NaFeH₃ (space group #194), spins parallel
functional: DFT-r2SCAN
remark: doubtful: the result may have an error that comes from the set-up or the analysis
largest spin moment on one atom: 1.780 μB

CdZn₄S₂Se₃ (space group #160), -1.2% biaxial strain in the (0001) plane
functional: DFT-PBEsol
volume: 21.9 Å³/atom

FeCo₂PtN (space group #123), at 12 GPa
functional: HSE12s
net magnetic moment: 1.51 μB/atom

C3Si3N8 (space group P-6)
functional: DFT-r2SCAN
bulk modulus: 288 GPa